{"compound": "In2O3 (Ia-3) with Se on 4.17% of the O sites (1.9×10²¹ cm⁻³)", "system": "periodic array of neutral dopants, at the undoped r2SCAN lattice, no spin-orbit coupling", "method": "HSE06 on r2SCAN geometries", "remark": "not checked against measurements; other states lie between the host-like edges", "calculated doped-supercell band gap (filled to empty bands, sampled k-points) [eV]": 1.875}
{"compound": "InGaZnO4 (R3m) with As on 11.1% of the In sites (1.4×10²¹ cm⁻³)", "system": "crystal with Ga and Zn in separate layers, periodic array of neutral dopants, at the undoped r2SCAN lattice, site symmetry m, no spin-orbit coupling", "method": "r2SCAN meta-GGA", "remark": "not checked against measurements; another form is close in energy, and other methods may prefer it", "calculated doped-supercell band gap (filled to empty bands, sampled k-points) [eV]": 1.303}